At the r2SCAN meta-GGA level, Mg4Zn3O7 (space group R-3m) (at 4 GPa) shows a cell volume per atom of 9.3 Å³ per atom.
At the PET-OMAD-S (machine-learned potential) level, LaPb2Ru2Sr (space group #99) shows a cell volume per atom of 25.9 Å³ per atom.
At the GGA-PBEsol level, CdSSe2Te3Zn5 (space group #6) shows a cell volume per atom of 25.3 Å³ per atom.
According to PBEsol+D3, As2S2Te (space group #139) has a density of states within about 0.2 eV of the Fermi energy of 0.318 states/eV per atom.